Calculated properties

When the W-Mo-Cr compound W6Mo3Cr (space group P21/m) is calculated with r2SCAN meta-GGA, the tungsten 5d occupation number per atom is 4.9, the barycentre of the filled part of the W 5d band referenced to the Fermi energy is -3.12 eV, the molybdenum 4d occupation number per atom is 5.2, the barycentre of the filled part of the Mo 4d band referenced to the Fermi energy is -3.08 eV, the chromium 3d occupation number per atom is 5.2 and the barycentre of the filled part of the Cr 3d band referenced to the Fermi energy is -2.21 eV. When the Sr-Ru-Sn compound SrRu2Sn3 (space group Cmcm) is calculated with r2SCAN meta-GGA, the small-sphere absorption in water over the 400–700 nm range is 19 μm²/μm³ and the small-sphere absorption in water over the 700–1350 nm range is 7.9 μm²/μm³. When the Nb-Fe-Ni compound Nb2FeNi9 (space group P4/mmm) is calculated with r2SCAN meta-GGA, the Js is 0.40 T and the spin polarisation P(EF) is -14 %. When ScCuAgGa (space group F-43m) is calculated with r2SCAN meta-GGA, the density of states at the Fermi energy is 0.34 per eV per atom. We ran r2SCAN+rVV10 on AlBS3 (space group Cmc21) and found that its mean atomic volume is 17 A^3/atom. When the Ca-Rh-Zn-Ga compound Ca2Rh2Zn3Ga (space group Cm) is calculated with r2SCAN meta-GGA, the ε2 at 0.5 eV excluding the intraband (Drude) term is 67, the ε2 at 0.75 eV excluding the intraband (Drude) term is 55, the ε2 at 1 eV excluding the intraband (Drude) term is 43, the ε2 at 1.25 eV excluding the intraband (Drude) term is 33, the ε2 at 1.5 eV excluding the intraband (Drude) term is 25 and the ε2 at 2 eV excluding the intraband (Drude) term is 17. When strontium indium germanide (Sr2In3Ge) (space group Pmm2) is calculated with r2SCAN meta-GGA, the Sr 4d projected DOS at the Fermi level (states/eV per Sr atom) is 0.44, the In 5s projected DOS at the Fermi level (states/eV per In atom) is 0.019, the In 5p projected DOS at the Fermi level (states/eV per In atom) is 0.30, the Ge 4s projected DOS at the Fermi level (states/eV per Ge atom) is 0.040 and the Ge 4p projected DOS at the Fermi level (states/eV per Ge atom) is 0.21. When the Pt-Ga-Al compound Pt6Ga8Al (space group R-3) is calculated with r2SCAN meta-GGA, the average partial charge on platinum by Bader partitioning is -1.35 e, the average partial charge on gallium by Bader partitioning is 0.75 e and the average partial charge on aluminum by Bader partitioning is 2.10 e.